At the r²SCAN level, Sc11Ag4In9 (Cmmm) shows a states at the Fermi level per eV per atom of its element (Sc 3d) of 0.90, a states at the Fermi level per eV per atom of its element (Ag 4d) of 0.069, a states at the Fermi level per eV per atom of its element (In 5s) of 0.030 and a states at the Fermi level per eV per atom of its element (In 5p) of 0.24.

At the r2SCAN+rVV10 level, La6Sn2BiTe3 (C2/m) shows a states at the Fermi level per eV per atom of its element (Te 5s) of 0.002 and a states at the Fermi level per eV per atom of its element (Te 5p) of 0.043.

At the r²SCAN level, TlCu$_3$S$_3$ (#223) shows a states at the Fermi level per eV per atom of its element (Tl 6s) of 0.020, a states at the Fermi level per eV per atom of its element (Tl 6p) of 0.028, a states at the Fermi level per eV per atom of its element (Cu 3d) of 0.62 and a states at the Fermi level per eV per atom of its element (S 3p) of 0.78.

At the r²SCAN level, Mg2Cu3P (P63/mmc) shows a states at the Fermi level per eV per atom of its element (Cu 3d) of 0.053 and a states at the Fermi level per eV per atom of its element (P 3p) of 0.17.

According to r²SCAN, TiNbRu (#63) has a states at the Fermi level per eV per atom of its element (Ti 3d) of 0.42, a states at the Fermi level per eV per atom of its element (Nb 4d) of 0.38 and a states at the Fermi level per eV per atom of its element (Ru 4d) of 0.15.

At the r²SCAN level, Sc$_4$Sn$_3$ (#220) shows a states at the Fermi level per eV per atom of its element (Sc 3d) of 0.28, a states at the Fermi level per eV per atom of its element (Sn 5s) of 0.001 and a states at the Fermi level per eV per atom of its element (Sn 5p) of 0.011.

At the r2SCAN+rVV10 level, Li$_3$Ba$_2$HgSb$_4$ (#115) shows a states at the Fermi level per eV per atom of its element (Ba 5d) of 0.035, a states at the Fermi level per eV per atom of its element (Hg 5d) of 0.001, a states at the Fermi level per eV per atom of its element (Sb 5s) of 0.016 and a states at the Fermi level per eV per atom of its element (Sb 5p) of 0.16.

According to r²SCAN, Ti$_3$InCN (#164) has a states at the Fermi level per eV per atom of its element (Ti 3d) of 0.74, a states at the Fermi level per eV per atom of its element (In 5s) of 0.015, a states at the Fermi level per eV per atom of its element (In 5p) of 0.12, a states at the Fermi level per eV per atom of its element (C 2p) of 0.029 and a states at the Fermi level per eV per atom of its element (N 2p) of 0.082.

At the r²SCAN level, TiTa$_5$Sn$_2$ (#115) shows a states at the Fermi level per eV per atom of its element (Ti 3d) of 1.48, a states at the Fermi level per eV per atom of its element (Ta 5d) of 1.21, a states at the Fermi level per eV per atom of its element (Sn 5s) of 0.024 and a states at the Fermi level per eV per atom of its element (Sn 5p) of 0.21.

At the r²SCAN level, Sr$_2$Ir$_3$CuGe$_4$ (#115) shows a states at the Fermi level per eV per atom of its element (Sr 4d) of 0.46, a states at the Fermi level per eV per atom of its element (Ir 5d) of 0.64, a states at the Fermi level per eV per atom of its element (Cu 3d) of 0.13, a states at the Fermi level per eV per atom of its element (Ge 4s) of 0.046 and a states at the Fermi level per eV per atom of its element (Ge 4p) of 0.44.

At the r²SCAN level, Pd$_2$PtSi (#69) shows a states at the Fermi level per eV per atom of its element (Pd 4d) of 0.15, a states at the Fermi level per eV per atom of its element (Pt 5d) of 0.17 and a states at the Fermi level per eV per atom of its element (Si 3p) of 0.13.

At the r2SCAN+rVV10 level, TiBi4 (Ibam) shows a states at the Fermi level per eV per atom of its element (Ti 3d) of 0.97, a states at the Fermi level per eV per atom of its element (Bi 6s) of 0.036 and a states at the Fermi level per eV per atom of its element (Bi 6p) of 0.41.

According to r²SCAN, Y$_2$MnSi (#38) has a states at the Fermi level per eV per atom of its element (Y 4d) of 0.83, a states at the Fermi level per eV per atom of its element (Mn 3d) of 0.59 and a states at the Fermi level per eV per atom of its element (Si 3p) of 0.19.

At the r²SCAN level, MnPd$_8$Sn$_2$ (#71) shows a states at the Fermi level per eV per atom of its element (Mn 3d) of 0.17, a states at the Fermi level per eV per atom of its element (Pd 4d) of 0.22, a states at the Fermi level per eV per atom of its element (Sn 5s) of 0.093 and a states at the Fermi level per eV per atom of its element (Sn 5p) of 0.36.

According to r2SCAN+rVV10, Ta$_3$WSe$_8$ (#8) has a states at the Fermi level per eV per atom of its element (Ta 5d) of 0.41, a states at the Fermi level per eV per atom of its element (W 5d) of 0.19 and a states at the Fermi level per eV per atom of its element (Se 4p) of 0.056.

According to r²SCAN, Rh$_3$Pd$_2$Ga$_3$ (#71) has a states at the Fermi level per eV per atom of its element (Rh 4d) of 0.91, a states at the Fermi level per eV per atom of its element (Pd 4d) of 0.73, a states at the Fermi level per eV per atom of its element (Ga 4s) of 0.043 and a states at the Fermi level per eV per atom of its element (Ga 4p) of 0.17.

At the r²SCAN level, SrAuScS3 (P21/m) shows a states at the Fermi level per eV per atom of its element (Sr 4d) of 0.007, a states at the Fermi level per eV per atom of its element (Au 5d) of 0.032, a states at the Fermi level per eV per atom of its element (Sc 3d) of 0.009 and a states at the Fermi level per eV per atom of its element (S 3p) of 0.019.

According to r²SCAN, rhombohedral trinickel carbide has a states at the Fermi level per eV per atom of its element (Ni 3d) of 0.70 and a states at the Fermi level per eV per atom of its element (C 2p) of 0.31.

At the r²SCAN level, LaIr$_2$GeAs (#129) shows a states at the Fermi level per eV per atom of its element (As 4p) of 0.19.

According to r²SCAN, Pd$_8$CuZn$_2$ (#12) has a states at the Fermi level per eV per atom of its element (Pd 4d) of 0.85, a states at the Fermi level per eV per atom of its element (Cu 3d) of 0.23 and a states at the Fermi level per eV per atom of its element (Zn 3d) of 0.008.

According to r²SCAN, Nb$_6$Ni$_{16}$Ge$_7$ (#225) has a states at the Fermi level per eV per atom of its element (Nb 4d) of 1.01, a states at the Fermi level per eV per atom of its element (Ni 3d) of 0.64, a states at the Fermi level per eV per atom of its element (Ge 4s) of 0.019 and a states at the Fermi level per eV per atom of its element (Ge 4p) of 0.18.

At the r²SCAN level, ScRh6Sn4 (P-6m2) shows a states at the Fermi level per eV per atom of its element (Sc 3d) of 0.54, a states at the Fermi level per eV per atom of its element (Rh 4d) of 0.43, a states at the Fermi level per eV per atom of its element (Sn 5s) of 0.053 and a states at the Fermi level per eV per atom of its element (Sn 5p) of 0.15.

According to r²SCAN, CaLa$_2$Ag$_2$Al$_7$ (#166) has a states at the Fermi level per eV per atom of its element (Ca 3d) of 0.34, a states at the Fermi level per eV per atom of its element (La 5d) of 0.79, a states at the Fermi level per eV per atom of its element (La 4f) of 0.079, a states at the Fermi level per eV per atom of its element (Ag 4d) of 0.043 and a states at the Fermi level per eV per atom of its element (Al 3p) of 0.31.

According to r²SCAN, Ti$_6$GaSb (#38) has a states at the Fermi level per eV per atom of its element (Ti 3d) of 0.79, a states at the Fermi level per eV per atom of its element (Ga 4s) of 0.007, a states at the Fermi level per eV per atom of its element (Ga 4p) of 0.21, a states at the Fermi level per eV per atom of its element (Sb 5s) of 0.006 and a states at the Fermi level per eV per atom of its element (Sb 5p) of 0.078.

At the r²SCAN level, MnAgZn4 (P4/mmm) shows a states at the Fermi level per eV per atom of its element (Mn 3d) of 0.72, a states at the Fermi level per eV per atom of its element (Ag 4d) of 0.030 and a states at the Fermi level per eV per atom of its element (Zn 3d) of 0.008.

At the r²SCAN level, SrCa$_8$Ir$_2$ (#12) shows a states at the Fermi level per eV per atom of its element (Sr 4d) of 1.08, a states at the Fermi level per eV per atom of its element (Ca 3d) of 0.44 and a states at the Fermi level per eV per atom of its element (Ir 5d) of 0.21.

At the r²SCAN level, YRh$_2$B$_2$C (#139) shows a states at the Fermi level per eV per atom of its element (Y 4d) of 0.24, a states at the Fermi level per eV per atom of its element (Rh 4d) of 0.53, a states at the Fermi level per eV per atom of its element (B 2p) of 0.14 and a states at the Fermi level per eV per atom of its element (C 2p) of 0.28.

At the r²SCAN level, Ti2CSb (R-3m) shows a states at the Fermi level per eV per atom of its element (Ti 3d) of 1.19, a states at the Fermi level per eV per atom of its element (C 2p) of 0.056, a states at the Fermi level per eV per atom of its element (Sb 5s) of 0.029 and a states at the Fermi level per eV per atom of its element (Sb 5p) of 0.40.

At the r²SCAN level, Ni$_2$Rh$_2$GeSi (#99) shows a states at the Fermi level per eV per atom of its element (Ni 3d) of 0.84, a states at the Fermi level per eV per atom of its element (Rh 4d) of 0.88, a states at the Fermi level per eV per atom of its element (Ge 4s) of 0.072, a states at the Fermi level per eV per atom of its element (Ge 4p) of 0.23 and a states at the Fermi level per eV per atom of its element (Si 3p) of 0.21.

According to r²SCAN, MgPd5S (P4/mmm) has a states at the Fermi level per eV per atom of its element (Pd 4d) of 0.30 and a states at the Fermi level per eV per atom of its element (S 3p) of 0.47.

According to r²SCAN, Zr3Ni6Ga2 (Im-3m) has a states at the Fermi level per eV per atom of its element (Zr 4d) of 1.37, a states at the Fermi level per eV per atom of its element (Ni 3d) of 0.55, a states at the Fermi level per eV per atom of its element (Ga 4s) of 0.017 and a states at the Fermi level per eV per atom of its element (Ga 4p) of 0.56.

According to r²SCAN, Ag2CdGeO4 (I-4) has a states at the Fermi level per eV per atom of its element (Ag 4d) of 0.028, a states at the Fermi level per eV per atom of its element (Cd 4d) of 0.004, a states at the Fermi level per eV per atom of its element (Ge 4s) of 0.001, a states at the Fermi level per eV per atom of its element (Ge 4p) of 0.00 and a states at the Fermi level per eV per atom of its element (O 2p) of 0.017.